At the DFT-PBEsol level, Y6Zn5Sn [Immm] shows a DOS within ~0.4 eV of E_F of 0.769 states/eV per atom, a Hill shear modulus of 36.05 GPa, a polycrystalline Young's modulus (Hill) of 91.82 GPa and an isotropic Poisson ratio (VRH) of 0.274.

According to DFT (r2SCAN), a Cd-for-Zr substitution (Cd_{Zr}) in baddeleyite (zirconia) (site fraction 1/8) has a M_tot per cell of 2 μB and a maximum local spin moment of 0.506 μB.

According to DFT-PBEsol, an Ag-for-Mn substitution (Ag_{Mn}) (next to 4 Mn and 4 Si) in D03 trimanganese silicide (site fraction 1/24) (remark: doubtful) has an a-axis length of 5.599 Å, an average distance from the impurity site to the 8 nearest atoms of 2.531 Å and a relative change in volume per atom of 1.869 %.

According to DFT (r2SCAN), a Sc-for-Te substitution (Sc_{Te}) in paratellurite (tellurium dioxide) (site fraction 1/16) has a substitution energy E_sub of -5.00 eV.

At the DFT (r2SCAN) level, a neutral P antisite on the W site (P_{W}) in monoclinic tungsten diphosphide (36 atoms per supercell) (remark: doubtful: the average over energy may be far from the value at the Fermi level itself, and can even change the other way) shows a DOS within ~0.4 eV of E_F of 0.275 states/eV per atom.

At the PET-OMat-S (machine-learned potential) level, PtNiO2 [R-3m] (remark: not the ground state) shows a mean atomic volume of 11.2 Å3/atom.

According to r²SCAN+rVV10, FeAlF₆ [P3̄1c] has a maximum local spin moment of 4.209 μB.

At the DFT-PBEsol level, FrPbCO3F [P-6m2] shows a reciprocal of the direction-averaged inverse hole effective mass of 0.837 mₑ, an elastic stiffness coefficient c11 of 54.78 GPa, an elastic stiffness coefficient c12 of 59.46 GPa, an elastic stiffness coefficient c13 of 31.16 GPa and an elastic stiffness coefficient c33 of 81.48 GPa.

According to DFT (r2SCAN), a neutral Al-on-Co antisite (site 4 of 4) in TiNbCo8Al2 [P3m1] (36-atom cell, from the pure elements) (remark: doubtful) has a formation energy of -0.53 eV.

According to DFT (r2SCAN), the (0001) surface plane of TiAu₃Zn₃ [R3̄] (t_film = 12.0 Å) (remark: doubtful) has an E_surf of 1.24 J/m^2.

According to DFT (r2SCAN), a Ti-for-Sc substitution (Ti_{Sc}) in Sc₂Ni₃Zn [P6₃/mmc] (site fraction 1/12) has a substitution energy E_sub of 0.60 eV.

At the PET-OMat-S+D3(BJ) (machine-learned potential) level, the (010) surface plane of PbCd₂SeTe₂ [Cm] (t_film = 11.3 Å) shows an E_surf of 0.32 J/m^2.

At the hybrid DFT (HSE06) level, the (112̄0) surface plane of PtNi₃ [R3̄m] (t_film = 7.8 Å) shows a calculated band gap of 0.00 eV.

According to r²SCAN+rVV10, Ga8Te3Se5 [Cm] has a heat of formation of -0.55 eV/atom.

At the hybrid DFT (HSE06) level, La2Rh3Co2B4 [Fmmm] shows a DOS within ~0.4 eV of E_F of 0.243 states/eV per atom.

At the MACE-MPA-0 (machine-learned potential) level, Mg₂SiGeO₆ [Cm] (remark: doubtful: it relaxed to a cell whose proportions differ from the given one's by over 8%) shows a mean atomic volume of 11.5 Å3/atom.

At the N12 level, the (110) surface plane of HfZr₂Ti₂N₅ [I4mm] (t_film = 6.6 Å) shows a DOS within ~0.2 eV of E_F of 0.408 states/eV per atom.

At the mBEEF level, ZrTi₃Mo₄Ge₄ [Pm] shows a DOS within ~0.4 eV of E_F of 0.500 states/eV per atom.

At the DFT (r2SCAN) level, HfTi₃Au₄ [Fmm2] shows a heat of formation of -0.49 eV/atom.

According to r²SCAN+D3(BJ)-ATM+SOC, CaMgAu₅ [I4̄m2] has a mean atomic volume of 19.0 Å3/atom.

At the optB88-vdW level, a neutral Cr vacancy (next to 3 Cr, 5 Mo and 6 W) in WMoCr [P3m1] (36-atom cell) shows a DOS within ~0.4 eV of E_F of 0.658 states/eV per atom.

According to hybrid DFT (HSE06), a neutral Mg monovacancy (V_{Mg}) (next to 1 Au, 6 Mg and 3 Rh) in Mg₈Rh₂Au [P1̄] (33-atom supercell, elemental reference states) (remark: doubtful: it includes the strain energy of another functional's geometry) has a formation energy of 1.13 eV.

According to BEEF-vdW, a Cu-for-Pd substitution (Cu_{Pd}) in BaPdAg₂In₄ [R3̄m] (site fraction 1/4) (remark: doubtful: it includes the strain energy of another functional's geometry) has a substitution energy E_sub of 1.19 eV.

According to DFT (LDA), Ir substituting for V in a sheet of PdV2Te6 (1 in 6) (remark: doubtful: it includes the strain energy of another functional's geometry) has a substitution energy E_sub of 0.45 eV.